DFT results

(001)-oriented polar orthorhombic Hf0.5Zr0.5O2 (space group Pca2_1) between short-circuited oxygen-terminated RuO2(100) electrodes (8 cation planes thick, ordered alloy, rutile RuO2 strained to fit the film, abrupt single-domain model, polarization counted from cubic fluorite, with 1 O added for each outermost cation at its top interface, polarized away from the top interface, at the interface that the polarization points away from) was studied in r²SCAN+rVV10 (remark: not checked against measurements; the film reconstructed here), where its out-of-plane separation Δz between the film's outermost cations and the electrode's terminating plane equals 2.21 Å, its out-of-plane buckling of the electrode's atomic layer adjacent to the film equals 0.63 Å, its Q_Bader/A of the electrode's nearer half equals 1.37 e/nm², its average net charge on the film's outermost oxygen atoms from Bader analysis equals -0.75 e and its maximum height of the film's O atoms above its outermost cation plane equals 1.69 Å.